First-principles data

* gas-phase ion-pair formation e⁻ + MoCpCl2 → MoCpCl⁺ + Cl⁻ + e⁻: CCSD(T)//ωB97X-D3(BJ) (remark: not checked against measurements) thermodynamic threshold (T = 0 K) 6.93 eV
* coherently strained Si₀.₅Ge₀.₅ on (001) silicon, Si atom (bonded to 2 Si at 2.33 to 2.35 Å and 2 Ge at 2.39 to 2.42 Å; 3.9 Å from the defect's centre; 4.8 Å into the Si0.5Ge0.5 from the interface) at a Si vacancy (charge 0; 7.7 Å into the Si0.5Ge0.5 from the interface) in a stack: DFT-HSE06 (remark: one small model of the interface) q_Si (IAO, ground state) 0.03 e
* InGaZnO₄ (amorphous, quench rate = 270 K/ps), O atom (bonded to 3 Ga; 3.56 Å from the defect) at an O vacancy with one H 2.7 Å away (charge -1; as H on metal; the missing O was bonded to 1 In, 1 Ga and 1 Zn; the metals nearest to the vacant site are In at 1.3 Å, Ga at 1.6 Å, Zn at 2.7 Å, In at 3.1 Å and Ga at 3.4 Å): LAK on r2SCAN geometries (remark: such values missed their lab check; a learned potential made the glass; metals trap two of the electrons, and in HSE06 such forms are almost never as stable as charge +1) nuclear quadrupole coupling constant C_Q of ¹⁷O 5.87 MHz
* amorphous In-Ga-Zn oxide (In:Ga:Zn = 2:3:1), O atom (bonded to 3 Ga; 3.93 Å from the defect) at interstitial H (charge -1; as a hydroxyl; nearest metals Ga at 2.1 Å, Ga at 2.3 Å, In at 2.4 Å, Zn at 2.7 Å and Zn at 3.2 Å): DFT-r2SCAN (remark: such values missed their lab check; a learned potential made the glass; the structure isn't a minimum in HSE06; metals trap two of the electrons, and in HSE06 such forms are almost never as stable as charge +1) nuclear quadrupole coupling constant C_Q of ¹⁷O 5.11 MHz, asymmetry parameter η of the electric field gradient tensor 0.04
* amorphous In-Ga-Zn oxide (In:Ga:Zn = 1:4:1), O atom (bonded to 1 In, 1 Ga and 1 Zn; 3.13 Å from the defect) at an O vacancy holding two H (charge +2; as one H on metal and a hydroxyl; the missing O was bonded to 1 In, 1 Ga and 1 Zn; nearest metals Ga at 2.1 Å, Zn at 2.2 Å, In at 2.7 Å, Ga at 2.8 Å and Zn at 3.1 Å): HSE06 on r2SCAN geometries (remark: such values missed their lab check; a learned potential made the glass) nuclear quadrupole coupling constant C_Q of ¹⁷O 5.83 MHz
* rutile SnO2 (P42/mnm), Pt on Sn's site, charge +1, spin 1/2, about D2h symmetry, nucleus: Sn with 6 O at 2.06 to 2.11 Å, 3.73 Å from the atom with the most spin, mean of 4 alike: PBEsol on HSE06 geometries (remark: the isotropic part lacks core polarization) a_iso(¹¹⁹Sn) 15.1 MHz, A_dip(¹¹⁹Sn) (A∥ = A_iso + 2A_dip) -0.20 MHz
* hydroxylated wurtzite ZnO(0001) surface with 5.6 OH per nm² in bridge sites, C atom (bonded to H and 2 C; one of 3 alike) of intact adsorbed pyridine, 0.92 nm⁻² coverage: PBEsol ΔSCF on r2SCAN+rVV10 geometries (remark: the slab has an unscreened polarization field; the slab's own field lowers the top's lines by roughly 0.2 eV against the substrate's; a bond of the surface opens; less sure, as electrons probably drifted into a level that the hole pulls down) C 1s core ionization energy (relative to the vacuum level of the surface with no adsorbate, calibrated using one experimental peak) 289.48 eV
* hydrolytic cleavage of the scandium–oxygen bond of the Sc₂O₃ model compound ScCl₂(H₂O)-OSc(OH)₂(H₂O) by H2O in an aqueous medium, hydrolyzed in pure water, 3 more waters included explicitly: ωB97M-V/C-PCM//B3LYP-D4 (remark: this method missed its lab check; the change with temperature is unreliable; the metal has fewer neighbors than in many solids, so may react far more easily than its film; the metal may hold too few waters; ωB97M-V's barriers on metals are below measured ones; forms with a further bridge, which can be much lower, were left out) log10 of the Eyring rate constant per bond (s⁻¹) in pure water at 80 °C 3.0, log10 of the Eyring rate constant per bond (s⁻¹) in pure water at 160 °C 4.5
* rutile O₂Ti, Mn_Ti, spin-2 center in the +1 charge state, symmetry close to C1: r2SCAN on HSE06 geometries (remark: a lower, rearranged state exists) net unpaired spin on all manganese atoms combined 2.73 electrons, net unpaired spin on all oxygen atoms combined 1.29 electrons, net unpaired spin on all titanium atoms combined -0.02 electrons
* Cl diffusion along the Σ11 (113)[1-10] symmetric tilt grain boundary in fcc Ir: DFT-r2SCAN (remark: this method missed its lab check) energy of the segregated solute minus that at its most stable site in bulk Ir -1.03 eV
* h-BN (P63/mmc), O on N's site next to Si on B's site, at the measured lattice, charge +1, spin 1/2, about Cs symmetry: PBEsol on HSE06 geometries net unpaired spin on all boron atoms combined 0.10 electrons, net unpaired spin on all nitrogen atoms combined 0.28 electrons, net unpaired spin on all oxygen atoms combined 0.07 electrons, net unpaired spin on all silicon atoms combined 0.55 electrons
* BaO₃Ti (No. 99), tetragonal perovskite structure, shear on the (011) plane in the [100] direction, all other stress components relaxed: DFT-r2SCAN (remark: in r2SCAN the structure is unstable, or nearly so, even before it's strained) stored elastic energy under 1.4% shear deformation -1.7 meV/atom, stored elastic energy under 1.92% shear deformation -1.1 meV/atom, stored elastic energy under 2.4% shear deformation -0.3 meV/atom, stored elastic energy under 3.5% shear deformation 2.0 meV/atom, stored elastic energy under 7% shear deformation 16.8 meV/atom, stored elastic energy under 10.5% shear deformation 41.7 meV/atom
* an O vacancy with added H and F near the interface of monoclinic HfO2(001) on amorphous SiO2, 0.2 Å into the monoclinic HfO2 from interface 1: DFT-HSE06 (remark: one site in one model; includes a wider rearrangement of the stack; this method missed its lab check) Et − EV (+2/0, m-HfO₂) 3.28 eV
* reaction Si2H6* → 2 SiH3* on Ru/Si-terminated CsCl-type RuSi(110) precovered with 3.1 PF3 per nm², 0.97 nm² of surface per periodic cell: harmonic transition-state theory on r2SCAN+rVV10//rev-vdW-DF2 (remark: the same calculation in rev-vdW-DF2 missed its lab check on clean surfaces' barriers; the barrier may be too low, as DFT didn't follow the whole path) log10 of the backward rate constant in site⁻¹ s⁻¹ at 300 °C and unit coverages 1.4, log10 of the reactive uptake coefficient at 300 °C, excluding site blocking by the layer 0.0
* otherwise H-passivated (111) surface of Si, band of the Si-Si stretch of SiH2 bonded to two Si (mixed with the Si-Si stretch of SiH3 bonded to Si; one mode per cell) at the reacting site after the step Si2H6(g) → Si2H5* + H* (at two neighbouring top atoms (bare Si and bare Si)), cell covering 1.2 square nanometres: r2SCAN+rVV10 (remark: the product may have lower forms) harm. freq. 474 cm^-1, harmonic wavenumber after deuteration (H → D) 445 cm^-1
* F diffusion into the Si/Ti-terminated Ti₅Si₃(0001) surface, 2.1 F atoms/nm², from the lowest-energy site within 2.15 Å below the surface to the lowest-energy site at a depth of 2.15–4.3 Å: BEEF-vdW on rescaled rev-vdW-DF2 geometries (remark: not checked against measurements; not fully relaxed) zero-point-exclusive overall barrier height 1.70 eV